| compound | system | theory | remark | result |
|---|---|---|---|---|
| splitting of a free AlFCl molecule into neutral AlCl and F fragments | - | B2GP-PLYP-D3(BJ)//ωB97X-D3(BJ) | not checked against measurements | bond dissociation energy at 0 K 4.64 eV |
| monoclinic HfO$_2$ | fluorine atom occupying an oxygen lattice site paired with interstitial hydrogen, O site in a shell of 4 Hf, mean radius 2.20 Å, charge states -1 and -2 with net moments of 1 μB and 0 μB respectively, the -1 state being metastable | DD-r²SCAN | it has rearranged away from the named sites; one charge is never the lowest (negative U); the host also self-traps holes; such values missed their lab check | vertical emission energy if radiative (hole capture at charge -2) 4.78 eV |
| gas-phase formation of Rh(CH$_2$CHCH$_2$)$_2$Cl and SiCl$_3$CH$_2$CHCH$_2$ from Rh(CH$_2$CHCH$_2$)$_3$ and SiCl$_4$ via ligand exchange | - | PBE0-D3(BJ)//ωB97X-D3(BJ) | not checked against measurements; part of the path wasn't followed, so the barrier may be higher | activation enthalpy at 298 K (from separated reactants, singlet path) 98.3 kJ/mol |
| amorphous 2:1:1 indium-gallium-zinc oxide | Ga atom (bonded to 5 O; 3.90 Å from the defect) at an O vacancy holding one H (charge +1; as H on metal; the missing O was bonded to 1 In, 1 Ga and 2 Zn; nearest metals In at 1.9 Å, Zn at 2.0 Å, Zn at 2.1 Å, Ga at 2.2 Å and Ga at 3.6 Å) | r2SCAN | such values missed their lab check; a learned potential made the glass | quadrupole coupling C_Q of ⁷¹Ga 16.0 MHz; field-gradient asymmetry η 0.67 |